{"formula": "bare m-ZrO2(001) + 11.2 HF(ads)/nm² in a rearranged geometry", "case": "in-plane supercell area: 1.07 nm2", "xc": "r2SCAN+rVV10", "remark": "a rebuilt layer, which a real surface needn't reach; from a provisional projection", "mean ICOHP of the intact back bonds to O before the modification (surface Zr bonded to 2 F of the added atoms) [eV]": -4.56, "mean ICOHP of the intact back bonds to O after the modification (surface Zr bonded to 2 F of the added atoms) [eV]": -3.71}
{"formula": "SrO-terminated tetragonal SrTiO3(001), hydroxylated and reconstructed, with bridging OH (two Sr each) and lattice OH, and Br in place of 5.0 OH per nm²", "case": "in-plane supercell area: 1.21 nm2", "xc": "r2SCAN+rVV10", "remark": "a rebuilt layer, which a real surface needn't reach; from a provisional projection", "mean ICOHP of the intact back bonds to O before the modification (lifted surface Sr bonded to 4 Br of the added atoms) [eV]": -0.93, "mean ICOHP of the intact back bonds to O after the modification (lifted surface Sr bonded to 4 Br of the added atoms) [eV]": -0.85}